LiTiRhGe (lithium titanium rhodium germanide) [F$\bar{4}$3m, #216]
functional: HSE06
calculated smallest direct gap: 2.306 eV

intermetallic Co$_5$Al$_4$ [I4/mmm, #139], -4.5% biaxial strain in the (001) plane
functional: PBEsol
density of states within about 0.2 eV of the Fermi level: 1.041 states/eV per atom
spin polarisation near the Fermi level: -43.60 %
largest spin moment on one atom: 0.843 μB
magnetocrystalline anisotropy (positive for an easy axis): 0.012 meV/atom
magnetocrystalline anisotropy per volume (positive for an easy axis): 0.170 MJ/m³
orbital moment of the most magnetic element: 0.040 μB

NiGe$_3$S$_2$Te$_2$ [R$\bar{3}$m, #166], on the lattice of SnGe3S2Te2
functional: PBEsol
net moment: 0.20 μB per atom

Y$_4$Pb$_5$Ge (yttrium lead germanide) [C2/m, #12]
functional: r2SCAN
volume: 28.3 Å³ per atom

CoLa$_2$C$_2$ (cobalt lanthanum carbide) [I4/mmm, #139]
functional: PBEsol+DMFT
largest lasting moment of a d shell in the paramagnet: 0.967 μB
largest instantaneous moment of a d shell: 1.637 μB
mass enhancement of the quasiparticles: 2.337

MgCdY$_6$Si$_4$ (magnesium cadmium yttrium silicide) [P4/mmm, #123]
functional: HSE12
calculated band gap: 0.00 eV

intermetallic ErPt$_3$ [Pm$\bar{3}$m, #221]
functional: PBEsol
remark: doubtful
density of states within about 0.2 eV of the Fermi level: 1.542 states/eV per atom

V10Ru [C2/m], +2% biaxial strain in the (001) plane, other dimensions held
functional: HSE06
calculated band gap: 0.00 eV

CrSCl [Pmmn, #59], +1% biaxial strain in the (001) plane
functional: HSE06
net moment: 1.00 μB per atom

intermetallic MnFe$_2$Ni [P4/mmm, #123]
functional: MACE-MPA-0 (machine-learned potential)
lowest optical phonon at the zone centre (negative if imaginary): 126.2 cm⁻¹

PbRhF$_6$ (lead rhodium fluoride) [R$\bar{3}$m, #166]
functional: PBEsol+SOC
net moment: 0.12 μB per atom

InCr4NiSe8 [F-43m]
functional: PBEsol
remark: doubtful
density of states within about 0.4 eV of the Fermi level: 0.411 states/eV per atom
spin polarisation near the Fermi level: 67.53 %
shear modulus (Hill average): 20.02 GPa
Young's modulus (Hill average): 55.36 GPa
elastic constant C11: 109.1 GPa
elastic constant C12: 63.30 GPa

Bi$_2$S$_3$ (bismuth sulfide) [P31c, #159], +0.8% biaxial strain in the (0001) plane
functional: PBEsol
hole mass (harmonic mean over directions): 0.495 m_e
energy relative to the unstrained cell: 0.527 meV/atom
mean in-plane stress, positive in tension: 0.500 GPa

HfTiNi [Pnma]
functional: SevenNet-l3i5 (machine-learned potential)
bulk modulus: 144 GPa

In3PAsSb [Pm]
functional: PBEsol
elastic Debye temperature: 232.7 K

BeZn$_3$Se$_4$ (beryllium zinc selenide) [P$\bar{4}$3m, #215], -3% uniaxial strain along [001]
functional: HSE06
density: 5.074 g/cm³
mean distance to the nearest neighbour: 2.334 Å
shortest distance from Se to its first shell of neighbours: 2.263 Å
longest distance from Se to its first shell of neighbours: 2.456 Å
mean transverse strain: 1.080 %